## MgNbPt2 [No. 123]
r²SCAN+SOC results
DOS within ~0.2 eV of EF: 0.378 states/eV per atom

## (100) RbCuCl3 surface [No. 140], 14.1 Å thick film
BEEF-vdW results
remark: doubtful: the k-mesh, or the interpolation on it, may be too coarse
DOS within ~0.2 eV of EF: 0.132 states/eV per atom

## (100) Pt2AuZn6 surface [No. 12], 8.1 Å thick film
HSE06 hybrid DFT results
DOS within ~0.2 eV of EF: 0.295 states/eV per atom

## (010) NiCu2Sn4 surface [No. 12], 8.2 Å thick film
HSE12 results
remark: doubtful
DOS within ~0.2 eV of EF: 0.363 states/eV per atom

## (001) Ni5Cu4 surface [No. 139], 5.2 Å thick film
HSE06 hybrid DFT results
remark: doubtful: the cells may be in different spin or electronic states, so their differences needn't come from the stated change
DOS within ~0.2 eV of EF: 0.251 states/eV per atom
spin polarisation near the Fermi level: 22.86 %
max. atomic spin moment ms: 0.988 μB

## BaPdGe2 [No. 166]
DFT (PBEsol) results
DOS within ~0.2 eV of EF: 0.357 states/eV per atom
average band velocity magnitude at EF: 5.738 10⁵ m/s

## NbMo2Al8 [C2/m], (100) surface, 9.1 Å film
HSE06 hybrid DFT results
DOS within ~0.2 eV of EF: 0.361 states/eV per atom

## (10-10) MgSc2N surface [No. 194], 8.3 Å thick film
DFT (PBEsol) results
DOS within ~0.2 eV of EF: 0.945 states/eV per atom

## (110) BaYPt2 surface [No. 123], 7.5 Å thick film
HSE06 hybrid DFT results
remark: doubtful
DOS within ~0.2 eV of EF: 0.358 states/eV per atom

## (110) NbRu5Al4 surface [No. 123], 4.3 Å thick film
HSE06 hybrid DFT results
DOS within ~0.2 eV of EF: 0.658 states/eV per atom

## (111) Sc6Sn2N surface [No. 225], 5.1 Å thick film
r2SCAN meta-GGA results
DOS within ~0.2 eV of EF: 1.141 states/eV per atom

## Mg3Y2Au4 [P-3m1], (10-10) surface, 16.4 Å film
HSE06 hybrid DFT results
remark: doubtful: the cells may differ in a second way, such as a distortion that only some of them made, so their differences needn't come from the stated change
DOS within ~0.2 eV of EF: 0.436 states/eV per atom

## CoPt2Al4 [No. 166]
DFT-LDA results
remark: doubtful: the average over energy may be far from the value at the Fermi level itself, and can even change the other way
DOS within ~0.2 eV of EF: 0.184 states/eV per atom

## Sc3PtGa5 [P-62m]
r2SCAN meta-GGA results
DOS within ~0.2 eV of EF: 0.228 states/eV per atom

## (11-20) BaNiCu2 surface [No. 166], 6.2 Å thick film
BLYP results
DOS within ~0.2 eV of EF: 0.733 states/eV per atom

## Pd4Cu5 [I4/mmm], (100) surface, 8.0 Å film
HISS results
DOS within ~0.2 eV of EF: 0.295 states/eV per atom

## MoVS4 [No. 8], ultrathin sheet, thickness of 2 layers
r²SCAN+D3(BJ) results
DOS within ~0.2 eV of EF: 0.474 states/eV per atom

## Hf3CoGe2 [Pnma], (001) surface, 15.4 Å film
HISS results
DOS within ~0.2 eV of EF: 0.433 states/eV per atom

## Ba2SrZn2Ga2 [R-3m], (11-20) surface, 4.5 Å film
r2SCAN meta-GGA results
DOS within ~0.2 eV of EF: 0.913 states/eV per atom

## (100) HfGe2BiO8 surface [No. 119], 10.2 Å thick film
mBEEF results
DOS within ~0.2 eV of EF: 0.199 states/eV per atom

## Pd3Se [Cmcm], (100) surface, 11.5 Å film
r²SCAN+SOC results
DOS within ~0.2 eV of EF: 0.550 states/eV per atom

## MgIn2Ga [I-4m2], (110) surface, 6.6 Å film
r2SCAN meta-GGA results
DOS within ~0.2 eV of EF: 0.426 states/eV per atom

## LaZnRhGe2 [I-4m2]
optB88-vdW results
DOS within ~0.2 eV of EF: 0.524 states/eV per atom

## (001) La2NiAu2 surface [No. 12], 10.5 Å thick film
TASK results
DOS within ~0.2 eV of EF: 0.738 states/eV per atom

## Ca2Cu3 [P-3m1]
v2-sregTM results
DOS within ~0.2 eV of EF: 0.530 states/eV per atom

## Pt5In, (010) slab, thickness ~12 Å, Cu replacing the outermost Pt atoms
BLYP results
DOS within ~0.2 eV of EF: 0.451 states/eV per atom

## (110) Ti2MoCu surface [No. 225], 8.7 Å thick film
rev-vdW-DF2 results
DOS within ~0.2 eV of EF: 0.998 states/eV per atom

## (11-20) NiCu4Al2 surface [No. 160], 6.6 Å thick film
EV93 results
DOS within ~0.2 eV of EF: 0.462 states/eV per atom

## (110) Hf3Cu surface [No. 123], 4.4 Å thick film
rVV10 results
DOS within ~0.2 eV of EF: 1.080 states/eV per atom

## (010) Y2Hf2N3 surface [No. 12], 8.4 Å thick film
DFT (PBEsol) results
DOS within ~0.2 eV of EF: 0.453 states/eV per atom

## W6Mo [No. 139]
DFT (PBEsol) results
DOS within ~0.2 eV of EF: 0.501 states/eV per atom

## Nb2Cu, (001) slab, thickness t ≈ 9 Å
HISS results
DOS within ~0.2 eV of EF: 0.715 states/eV per atom